Calculated properties

the reactant complex of the gas-phase protolysis TaH3Cp2 + CH3SH → TaH3(CH3S)Cp + CpH, singlet
functional: ωB97X-D3(BJ)
Ta-C distance (bond that the reaction breaks): 2.38 Å
Ta-C Mayer bond order (bond that the reaction breaks): 2.03
H-S distance (bond that the reaction breaks): 1.35 Å
H-S Mayer bond order (bond that the reaction breaks): 0.93
Ta-S distance (bond that the reaction forms): 4.33 Å
Ta-S Mayer bond order (bond that the reaction forms): 0.03